First-principles data

## Co diffusion along the coincidence interface of Cu(111) with β-Si3N4(0001), matched at 9:1 surface cells, rotated by 0°, Si3N4 strained by -0.3% and -0.3%
DFT (r2SCAN) results
remark: this method missed its lab check; an idealized interface
migration energy of the Co–vacancy pair on Cu sites along [-101]: 1.18 eV
migration energy of the Co–vacancy pair on Cu sites along [1-21]: 1.18 eV
cobalt interstitial or interstitialcy migration barrier in the [-101] direction: 1.65 eV
cobalt interstitial or interstitialcy migration barrier in the [1-21] direction: 1.65 eV